Computed values

According to r2SCAN, SrW₂O₆ (P4/mmm) has a net magnetic moment of 0.00 μB/atom.
At the r²SCAN+rVV10 level, GaSb₃O₆ (P1̄) shows a net magnetic moment of 0.00 μB/atom.
At the r²SCAN+rVV10 level, MgSc2TaS6 (Imm2) shows a net magnetic moment of 0.00 μB/atom.
At the r2SCAN level, Mg₂MoO₅ (I4/mmm) shows a net magnetic moment of 0.00 μB/atom.
According to r²SCAN+rVV10, AgGa₄P₃Se₂ (C2) has a net magnetic moment of 0.00 μB/atom.
According to r2SCAN, Mn₆TeO₁₂ (R3̄) has a net magnetic moment of 1.26 μB/atom.
According to r²SCAN+rVV10, CsYMo₂O₈ (Pccm) has a net magnetic moment of 0.00 μB/atom.
At the r²SCAN+rVV10 level, YAl₃S₆ (Cc) shows a net magnetic moment of 0.00 μB/atom.
At the r²SCAN+U level, Ni2ZrO5 (P21/c) (remark: the magnetic order is undecided) shows a net magnetic moment of 0.25 μB/atom.
At the revTPSS level, MnNi6Be3Si2 (P4/nmm) (remark: the magnetic order is undecided) shows a net magnetic moment of 0.36 μB/atom.
At the r2SCAN level, Sr₄O₃ (P4/nmm) shows a net magnetic moment of 0.05 μB/atom.
At the r2SCAN level, Ti3WN6 (R3) shows a net magnetic moment of 0.00 μB/atom.